DFT results

According to r²SCAN+rVV10, K2CaMg5Sn4Sb6O30 (P3) has an E_f of -2.12 eV per atom.